Simulation summary

(100)-oriented InLuO3 surface [Pnma], 11.4 Å thick by HISS+SOC → computed band gap 4.0 eV